Calculations on CrCoP2 [#26] with r²SCAN+rVV10 yield a formation energy of -0.53 eV/atom. With DFT (r2SCAN), we obtain for ZnMg2BN3 [#194] a formation energy of -0.86 eV/atom. With DFT (r2SCAN), we obtain for Hf3Te [I-4] a formation energy of -0.40 eV/atom. Calculations on Pb3Nb2O8 [R-3m] with MACE-MPA-0 (machine-learned potential) yield a formation energy of -2.03 eV/atom. With WC, we obtain for In4Cu4Se5S3 [#44] (remark: doubtful: it includes the strain energy of another functional's geometry) a formation energy of -0.42 eV/atom. With r²SCAN+rVV10, we obtain for IrScO4 [#14] a formation energy of -2.09 eV/atom. Calculations on SnHg4Sr6Ge3 [#5] with DFT (r2SCAN) (remark: doubtful: it includes the strain energy of another functional's geometry) yield a formation energy of -0.58 eV/atom. With hybrid DFT (HSE06), we obtain for KFr3Br4 [#65] a formation energy of -1.88 eV/atom.